RbKPtTe2 (space group Imm2), temperature: 300, bands: hse06, carriers: holes, doping: 19 by AMSET (r²SCAN's bands fitted to HSE06's, with spin-orbit coupling) -> AMSET hole mobility along the second-best axis at 300 K 11 cm²/Vs, polar optical phonon (POP) fraction of intrinsic hole scattering at 300 K 98 %, polar optical phonon scattering rate of holes in the pure crystal at 300 K 135.3 per ps, electrical conductivity σ computed with AMSET for 10¹⁹ cm⁻³ hole doping at 300 K 52 S/cm, p-type Seebeck coefficient S (10¹⁹ cm⁻³, 300 K, AMSET) 318 uV/K, maximum p-type power factor along the best axis at 300 K from AMSET 28.3 μW/(cm K²)
RbMgH3 (space group Pm-3m), temperature: 300, carriers: holes, doping: 19 by r2SCAN -> AMSET hole mobility along the second-best axis at 300 K 368 cm²/Vs, polar optical phonon (POP) fraction of intrinsic hole scattering at 300 K 95 %, polar optical phonon scattering rate of holes in the pure crystal at 300 K 6.1 per ps, hole mobility at p = 10¹⁹ cm⁻³ and 300 K (AMSET) 77 cm²/Vs, electrical conductivity σ computed with AMSET for 10¹⁹ cm⁻³ hole doping at 300 K 124 S/cm, dimensionless figure of merit at 300 K, optimized over hole concentration, for an assumed phonon thermal conductivity 0.62